Compound & Space group & System & Functional & Remark & ΔH_f [eV atom⁻¹] \\
\hline
SnNb3Ge4 & Pmm2 & - & DFT-PBE & - & 0.29 \\
chromium monoantimonide & P63/mmc & wurtzite-type initial configuration & PW91 & doubtful: it includes the strain energy of another functional's geometry & 0.38 \\
KTiPBr2 & P-6m2 & - & DFT-PBEsol & - & -1.09 \\
ordered Sc0.25Ga0.25Al0.5N & P3m1 & P3m1 configuration, 30% heteroatomic pairs & DFT-PBEsol & - & -1.30 \\
InGaAlSb3 & P3m1 & - & DFT-PBE & - & -0.13 \\
ordered GaSbSe1.5Te1.5 & Cm & - & DFT-r2SCAN & doubtful: it includes the strain energy of another functional's geometry & -0.25 \\
HfPtTe4 & P2/m & - & vdW-DF-C09 & - & -0.45 \\
Ba2InSbO6 & P4/mmm & - & DFT-PBE & doubtful: it includes the strain energy of another functional's geometry & -2.08 \\
Li3SrGaTe4 & P-43m & - & PW91 & - & -0.76 \\
SiGe3N4O2 & P1 & - & MACE-MPA-0+D3(BJ) (machine-learned potential) & - & -0.97 \\
Au3Br2I & I4/mmm & - & MACE-MPA-0 (machine-learned potential) & doubtful: it relaxed to a cell whose proportions differ from the given one's by over 8% & 0.05 \\
orthorhombic tricopper germanide & - & - & DFT-PBE & - & -0.01 \\
TiCrC2 & R-3m & - & DFT-PBE & doubtful: it includes the strain energy of another functional's geometry & -0.39 \\
HfZrSiO6 & P3m1 & - & DFT-PBEsol & - & -2.93 \\
GaAlTe3 & Cm & - & DFT-PBEsol & - & -0.25 \\
ordered PdGe0.25Si0.75 & Pm & - & DFT-PBE & doubtful: it includes the strain energy of another functional's geometry & -0.50 \\